Q: What does r2SCAN give for Rh2O3(II)-type In2O3 (+1.5% isotropic strain within the (010) plane)?
A: The lowest ω_opt(Γ) (< 0 if imaginary) is 93.98 cm-1.

Task: estimate the SevenNet-l3i5+D3(BJ) (machine-learned potential) result for orthorhombic Bi2SiO5 (space group #36) (strained +1.2% in shear between [001] and [010]).
Answer: strain energy per atom 0.314 meV atom⁻¹ and shear stress component 0.601 GPa

Task: estimate the r2SCAN result for Ba2 Ge1 O4 (space group #70).
Answer: calculated minimum direct band gap 4.351 eV

Q: What does TM give for RuPt2Zn (space group I-4m2)?
A: The ΔEf is -0.1 eV/atom.

Q: What does LDA give for Ir1 Mg1 Ru1 Sn1 (space group #216)?
A: The DOS within ~0.2 eV of EF is 0.368 states/eV per atom and the average band velocity magnitude at EF is 6.927 10⁵ m/s.

Q: What does r2SCAN give for Br1 F4 I3 Rb4 (space group #38) (uniaxial [001] strain of +0.5%)?
A: The maximum first-shell F–neighbour separation r_max is 2.945 angstrom and the strain averaged over the two transverse directions is -0.139 %.

Task: estimate the HSE06+D3 result for In1 Si1 Te3 (space group #162) (+2.4% (0001) biaxial strain, out-of-plane dimension fixed).
Answer: average distance from each atom to its closest neighbor 2.581 angstrom, shortest bond length from Te to its first coordination sphere 2.521 angstrom and maximum first-shell Te–neighbour separation r_max 2.521 angstrom

Q: What does r2SCAN give for N2 Ta1 Ti1 (space group #157)?
A: The ρ(300 K) is 84 uOhm cm.

Task: estimate the r2SCAN result for Lu1 N1 O1 Zn1 (space group #51).
Answer: ΔEf -1.9 eV/atom

Task: estimate the PBEsol result for Al4PAs2Sb (space group P-42m).
Answer: harmonic mean of the directional hole effective masses 0.239 mₑ, Voigt–Reuss–Hill shear modulus 37.33 GPa, E_VRH 95.02 GPa, elastic tensor component C11 103.6 GPa and elastic tensor component C12 52.48 GPa

Q: What does SevenNet-0 (machine-learned potential) give for Nb5Mo3 (space group Cmmm) (remark: without LO-TO splitting)?
A: The ω_max(Γ) is 193 cm-1.

Task: estimate the WC result for BaIn2 (space group Imma).
Answer: volume per atom 32 Å³/atom